Formula & Space group & Theory & Result \\
\hline
orthorhombic Mg-Rh-Zn compound MgRhZn & Imma, #74 & r2SCAN & Im ε_inter at ħω = 0.5 eV 47; Im ε_inter at ħω = 0.75 eV 37; Im ε_inter at ħω = 1 eV 27; Im ε_inter at ħω = 1.25 eV 18; Im ε_inter at ħω = 1.5 eV 16; Im ε_inter at ħω = 2 eV 12 \\
orthorhombic strontium indium phosphide (Sr3InP3) & Cmce, #64 & r2SCAN+rVV10 & B/G ratio 2.33; longitudinal wave velocity 4.45 km s⁻¹; sound velocity v_T (shear mode) 2.33 km s⁻¹; mean acoustic wave velocity 2.60 km s⁻¹; Debye temp. 254 K; lower limit of lattice thermal conductivity 0.55 W/m-K \\
monoclinic Mg-Cu-Al compound MgCu3Al9 & C2/m, #12 & r2SCAN & energy width ΔE of the hyperbolic window 0.00 eV; ⟨ε_2^inter⟩ (800–2500 nm) 101 \\
monoclinic Pd-Au compound Pd8Au3 & C2/m, #12 & r2SCAN & shortest Pd–Au bond length 2.80 Å; smallest palladium–palladium separation d_min 2.80 Å \\
tetragonal iron platinum antimonide (FePt5Sb) & P4/mmm, #123 & r2SCAN & bulk elastic modulus 202 GPa \\
rhombohedral praseodymium nickel oxide (PrNiO3) & R-3c, #167 & r2SCAN+U & plasma frequency ω_p 2.80 eV; Fermi-surface rms average of v_F 5.12 ×10⁵ m/s; ρ_0 × λ 35.2 ×10⁻¹⁶ Ω m²; minimum plasma energy ħω_p 2.78 eV; Drude plasma energy (maximum over directions) 2.85 eV; product of resistivity and electron mean free path along the most favourable axis 35.0 ×10⁻¹⁶ Ω m² \\
orthorhombic SnP2O6 (tin(II) metaphosphate) & Pbca, #61 & r2SCAN+rVV10 & shortest P–O bond length 1.49 Å; shortest Sn–O bond length 2.16 Å \\
monoclinic Hf2Se3S3 & Pm, #6 & r2SCAN+rVV10 & single-crystal elastic constant C11 96.3 GPa; single-crystal elastic constant C12 22.6 GPa; single-crystal elastic constant C13 13.0 GPa; single-crystal elastic constant C22 148 GPa; single-crystal elastic constant C23 16.2 GPa; single-crystal elastic constant C33 47.4 GPa \\
tetragonal copper iron rhodium oxide (CuFeRhO4) & P4122, #91 & r2SCAN+U & total magnetic moment per atom 0.57 μB/atom \\
orthorhombic tantalum tungsten silicide (TaWSi) & Pnma, #62 & r2SCAN & DOS(E_F) (with SOC) 0.52 per eV per atom; cohesive energy with SOC 6.97 eV/atom \\
rhombohedral InAl3(BO3)4 & R32, #155 & r2SCAN & magnitude of e²qQ/h at the Al site 1.38 MHz; max. NQR freq. (Al) 0.409 MHz \\
TaNbAu2 & Cmm2 & r2SCAN & bulk elastic modulus 178 GPa \\
tetragonal gallium titanium tantalum oxide (GaTiTaO6) & P42nm, #102 & r2SCAN shifted to the HSE06 gap & long-wavelength limit of the optical refractive index n_∞ 2.22; electronic part of the relative permittivity (ε_el) 4.91; n(589 nm) 2.29; zero-frequency electronic birefringence Δn(0) 0.126; birefringence (λ = 589 nm) 0.133; Abbe number V_d 24 \\
rhombohedral barium magnesium platinum oxide (Ba3MgPtO6) & R-3c, #167 & r2SCAN & heat of formation -2.42 eV/atom \\
orthorhombic zirconium titanium silicide (ZrTiSi2) & Pmc21, #26 & r2SCAN & smallest silicon–silicon separation d_min 2.42 Å; shortest Zr–Si bond length 2.65 Å; shortest Ti–Si bond length 2.66 Å \\
triclinic CuFe(PO4)2 & P1, #1 & r2SCAN+U & heat of formation -1.87 eV/atom \\